Computed values

r2SCAN+U gives Cr2(BO3)F3 (space group P2/c) a net spin moment of 0.3 Bohr magnetons per atom.

DFT (r2SCAN) gives K5Ni2O6 (space group Immm) an enthalpy of formation of -1.3 eV/atom.

r2SCAN+U predicts that C-type CrP3O9 (space group Cc) has an enthalpy of formation of -2.4 eV/atom.

DFT (r2SCAN) predicts that MnPd2 (space group Immm) has an enthalpy of formation of -0.4 eV/atom.

r2SCAN+rVV10 predicts that Na2Mg3Cl8 (space group R-3m) has a theoretical density of 2.24 g/cm^3, an energy above the lowest-energy combination of other phases of 4 meV atom⁻¹ and an E_coh of 3.60 eV/atom.

G0W0@r2SCAN, before the exciton predicts that Y(BH4)Br2 (space group C2/c) has a one-shot GW bandgap before subtracting the exciton binding energy of 6.22 eV.

rev-vdW-DF2 gives BaPbF4 (space group P4/nmm) a net spin moment of 0.0 Bohr magnetons per atom.

r2SCAN+rVV10 predicts that Mn2BeAs2 (space group P4_2/nmc) has an average volume per atom of 18 Å^3/atom.

GW (G0W0@r2SCAN) predicts that K4(B3H8)2(B12H12) (space group C2/m) has a calculated E_gap of 8.2 eV.

r2SCAN+D4 predicts that MoSBr (space group F-43m) has a theoretical density of 5.57 g/cm^3 and an energy above the lowest-energy combination of other phases of -40 meV atom⁻¹.

G0W0@r2SCAN predicts that He2MoS2 (space group P3m1) has a smallest vertical quasi-particle gap at the G₀W₀ level with an r²SCAN reference of 2.43 eV and an Eg,dir − Eg (G0W0 on r2SCAN) of 0.00 eV.

DFT (r2SCAN) predicts that KHgF2 (space group I4/mmm) has an average volume per atom of 18 Å^3/atom.